Q: What does GGA-PBEsol give for intermetallic Mg2NbIr (space group #216)?
A: The theoretical largest energy gap near the Fermi level is 0.401 eV and the theoretical E_gap (HOMO-LUMO) is 0.401 eV.